First-principles data

## N dangling bond bonded to three Ga, close to the interface of Si₃N₄ on polar GaN faces, 0.8 Å into the GaN from interface 2, the N face, (000-1), of GaN against Si3N4, total charge +1, reaction: N-H + H on an anion → bare N + H2
DFT-HSE06 results
remark: one path at one site in one model; a doubtful saddle; no saddle lies above both ends; a lower spin state wasn't relaxed; not checked against measurements
energy of the transition state relative to the neutral dangling bond alone, H2 in the gas and a hole at the valence edge of GaN: -0.17 eV

## adatom-bearing Cu(111), reaction Cu(acac)* → Cu(acac)(g) at the added Cu atom (originally bonded to 3 Cu), 1.37 nm^2 surface supercell
rev-vdW-DF2//r²SCAN+rVV10 results
remark: not checked against measurements
desorption energy of the etch product: 2.21 eV

## F_i defect in amorphous In-Ga oxide, cation ratio In:Ga = 3:1, site of a twofold-coordinated fluoride anion at charge -1, F–In distances of 2.20 and 2.25 Å, Fermi energy at the conduction band edge, with respect to ½F₂
HSE06 (relaxed in HSE06) results
remark: a learned potential made the glass; not checked against measurements; one site in one model
formation energy (charge -1): -2.97 eV

## In-Ga-Zn oxide (amorphous, 1:2:1 metal atomic ratio), Ga atom (bonded to 5 O; 3.54 Å from the defect) at interstitial H (charge -1; as a hydroxyl; nearest metals In at 2.5 Å, In at 2.6 Å, In at 2.6 Å, Ga at 2.9 Å and In at 3.0 Å)
DFT-r2SCAN results
remark: such values missed their lab check; a learned potential made the glass; it may ionize in a larger cell; metals trap two of the electrons, and in HSE06 such forms are almost never as stable as charge +1; includes a lasting rearrangement of the glass
quadrupole coupling C_Q of ⁷¹Ga: -27.7 MHz
field-gradient asymmetry η: 0.67

## one Na atom on substrate-free monolayer 1H-WSe₂ with one vacant W site
HSE06+rVV10 on r²SCAN+rVV10 geometries results
remark: not checked against measurements; a trap on the path costs more to leave; from below, a trap on the path costs more to leave; leaving the opening costs more
barrier to pass through the sheet from where it lands (from above): 0.86 eV
barrier to pass through the sheet from where it lands (from below): 0.86 eV

## the gas-phase silylation MoF6 + SiH4 → Mo(SiH3)F5 + HF
PBE0-D3(BJ) on a saddle from the learned potential OrbMol-v2 results
remark: not checked against measurements; DFT didn't confirm this saddle
transition-state electronic energy relative to the separated reactants (singlet path): 165.7 kJ/mol

## gaseous AlMe3(OH2), name: aquatrimethylaluminium
ωB97M-V//ωB97X-D3(BJ) results
remark: not checked against measurements
vertical ionization energy: 9.13 eV
adiabatic ionization energy: 8.05 eV

## vitreous AlN, reaction Al-N + HF → Al-F + H-N of one molecule with one Al-N bond, at one 1.86 Å bond picked for a low product, with the attacked Al bonded to 4 N, and the leaving N to 4 Al at angles of 94°, 101° and 139° to the bond, before the molecule comes
r²SCAN+rVV10 results
remark: a learned potential made the glass
Bader charge of the attacked Al: 2.39 e
Bader charge of the leaving N: -2.36 e

## TiN(111) with a complete O monolayer at the would-be N positions and 1/3 ML of H bound to O, Mo atom (bonded to H and 5 Cl, and to Ti of the surface) of intact adsorbed MoCl5, surface concentration Γ = 1.08 nm⁻²
r²SCAN ΔSCF on r²SCAN+rVV10 geometries results
remark: its lab check passed, but had no case like this; an idealized termination; may be in another magnetic state; its calibration, in a metal, may not carry over; a bond of the surface opens; less sure for a transition metal in a compound
core-level Mo 3d5/2 binding energy (from the Fermi level, calibrated to one measured line): 228.22 eV

## γ-TiAl(110) slab with one Cl-for-Al substitution 5.5 Å from its Al-terminated surface, Miller indices in the 4-atom cell setting
RPBE on rescaled rev-vdW-DF2 geometries results
remark: the same calculation in rev-vdW-DF2 missed its lab check on pure metals
substitution energy (Cl taken from gaseous HCl minus ½ H2, Al returned to solid Al): 2.87 eV

## unsupported 6-cation-layer HfO₂ (-111) slab cleaved from the monoclinic P21/c phase, 2×1 cell, bare, doped with 1 Si for Hf per 87 Å² cell, dopants in the middle layers
r²SCAN on r²SCAN+rVV10 geometries results
remark: not checked against measurements
solution energy (taking up α-cristobalite and giving off monoclinic HfO2): 2.350 eV per Si
magnitude of the change on doping in the vacuum-level step: 0.24 eV

## GaAs in F-43m, O on As's site at the intrinsic stacking fault on (111), charge +1, relative to its site in the bulk on the polar fault's lower-energy side
PBEsol on rescaled r²SCAN geometries (VASP) results
remark: not checked against measurements; uncertain by about 0.005 eV from the potential step across the fault
site energy (0.4 Å from the fault's middle towards the anion face, in hexagonal stacking): -0.034 eV
site energy (2.9 Å from the fault's middle towards the cation face, in hexagonal stacking): -0.035 eV